Calculated properties

| Compound | Symmetry | Method | Result |
|---|---|---|---|
| Li3NpV2Se6 | P-1, no. 2 | HSE06 | calculated E_gap 1.2 eV |
| Ti2NiIr2AuAl2 | P-4m2, no. 115 | r2SCAN | n(Ti 3d) per atom summed over filled states 2.9; centroid of the occupied Ti 3d PDOS (E_F = 0) -2.66 eV; n(Ni 3d) per atom summed over filled states 8.8; centroid of the occupied Ni 3d PDOS (E_F = 0) -2.51 eV; n(Ir 5d) per atom summed over filled states 8.1; centroid of the occupied Ir 5d PDOS (E_F = 0) -3.49 eV |
| Cs2LiRhH6 | P-3m1, no. 164 | r²SCAN shifted to the HSE06 gap | refractive index n (λ → ∞) 1.80; clamped-ion dielectric permittivity ε(∞) 3.23; index of refraction at 589 nm 1.84; birefringence in the long-wavelength limit 0.022; Δn at 589 nm 0.027; Abbe number 26 |
| AgScTiS4 | Imma, no. 74 | r2SCAN | incompressibility 79 GPa |
| SrLa2Sn9 | P4/mmm, no. 123 | r2SCAN | n(La 5d) per atom summed over filled states 2.4; centroid of the occupied La 5d PDOS (E_F = 0) -2.93 eV; n(La 4f) per atom summed over filled states 0.2; centroid of the occupied La 4f PDOS (E_F = 0) -1.24 eV; n(Sn 5s) per atom summed over filled states 1.6; centroid of the occupied Sn 5s PDOS (E_F = 0) -7.03 eV |
| CsSrTaO4 | P2_1/m, no. 11 | r2SCAN | Ta–O nearest-neighbor distance 1.83 angstrom; Sr–O nearest-neighbor distance 2.46 angstrom; Cs–O nearest-neighbor distance 2.92 angstrom |
| Ni2Pt3Ag | P4/mmm | r2SCAN | CIELAB lightness L* 85; CIELAB a* (+ red, − green) 0.00; b* coordinate in CIELAB colour space 2; CIELAB chroma C* 2 |
| TiV2Fe | Immm, no. 71 | r2SCAN | titanium 3d density of states at the Fermi energy per eV per titanium atom 0.38; vanadium 3d density of states at the Fermi energy per eV per vanadium atom 0.56; iron 3d density of states at the Fermi energy per eV per iron atom 0.24 |
| Gd2MgO2Se2 | P4_2/nmc, no. 137 | HSE06 | calculated E_g^dir 3.51 eV |
| Ta6NbPt | Amm2, no. 38 | r2SCAN | width of the photon-energy range with hyperbolic dispersion 0.00 eV; avg. Im ε_inter for λ from 800 to 2500 nm 69 |
| PtBi2Te | Pnma, no. 62 | r²SCAN+rVV10 | mean net atomic charge of Pt from Bader analysis -0.81 e; mean net atomic charge of Bi from Bader analysis 0.59 e; mean net atomic charge of Te from Bader analysis -0.37 e |
| Ce2NiGa10 | I4/mmm, no. 139 | r2SCAN | mean net atomic charge of Ce from Bader analysis 1.42 e; mean net atomic charge of Ni from Bader analysis -0.56 e; mean net atomic charge of Ga from Bader analysis -0.23 e |
| MgMnCu4In2 | P4/mmm, no. 123 | r2SCAN | mean net atomic charge of Mg from Bader analysis 1.59 e; mean net atomic charge of Mn from Bader analysis 0.64 e; mean net atomic charge of Cu from Bader analysis -0.54 e; mean net atomic charge of In from Bader analysis -0.04 e |
| Tl2FeF6 | P-1, no. 2 | r²SCAN+U | N(E_F) including spin-orbit coupling 0.15 per eV per atom |
| Nb10Si3B3 | Fmm2, no. 42 | r2SCAN | C44 165 GPa; C55 167 GPa; C66 164 GPa |
| KTlCa2F8 | Pmmm, no. 47 | r2SCAN | mean net atomic charge of K from Bader analysis 0.88 e; mean net atomic charge of Tl from Bader analysis 1.96 e; mean net atomic charge of Ca from Bader analysis 1.70 e; mean net atomic charge of F from Bader analysis -0.78 e |
| SnGeAsP | P3m1 | r²SCAN+rVV10 | interband ε_2 at 3 eV 23; interband ε_2 at 5 eV 10 |
| KCaCu2Cl6 | P-1 | r²SCAN+U+rVV10 | resistivity–mean free path product along the worst axis 474 ×10⁻¹⁶ Ω m²; spin polarization P of the electric current -100 % |
| TlPaSe3 | R-3, no. 148 | r²SCAN+rVV10 shifted to the HSE06 gap | refractive index n (λ → ∞) 2.82; clamped-ion dielectric permittivity ε(∞) 7.95; index of refraction at 589 nm 3.44; birefringence in the long-wavelength limit 0.175; Δn at 589 nm 0.192; direct absorption onset at α = 1 μm⁻¹ 1.61 eV |
| Ti2MnCu | P4/mmm, no. 123 | r2SCAN | unsigned quadrupole coupling constant (QCC) of Mn 20.4 MHz; highest Mn NQR frequency 6.11 MHz; principal component of the electric field gradient at the copper site -2.05 ×10²¹ V/m²; EFG asymmetry parameter η at the Cu site 0.00; unsigned quadrupole coupling constant (QCC) of Cu 10.9 MHz; highest Cu NQR frequency 5.45 MHz |
| CoPt3O8 | R-3m | r²SCAN+rVV10 | n(Co 3d) per atom summed over filled states 7.0; centroid of the occupied Co 3d PDOS (E_VBM = 0) -2.51 eV; n(Pt 5d) per atom summed over filled states 7.6; centroid of the occupied Pt 5d PDOS (E_VBM = 0) -3.69 eV; n(O 2p) per atom summed over filled states 4.8; centroid of the occupied O 2p PDOS (E_VBM = 0) -4.01 eV |
| ZnAm6Si2S14 | P3, no. 143 | r2SCAN | calculated E_gap 0.0 eV |
| AgCuCo2F8 | Cmmm, no. 65 | r²SCAN+U | Cu–F nearest-neighbor distance 1.93 angstrom; Co–F nearest-neighbor distance 2.01 angstrom; Ag–F nearest-neighbor distance 2.17 angstrom |
| C10H18BaN2O18 | C2/m, no. 12 | r²SCAN+rVV10 | mean Bader atomic volume of barium 24.6 Å³; mean Bader atomic volume of carbon 5.3 Å³; mean Bader atomic volume of oxygen 15.9 Å³; mean Bader atomic volume of nitrogen 12.5 Å³; mean Bader atomic volume of hydrogen 2.7 Å³ |